Calculated properties

## Sc13Ag13S2O24 (P-1), close pair
DFT-HSE06 results
closest separation of the S atom pair: 3.344 Å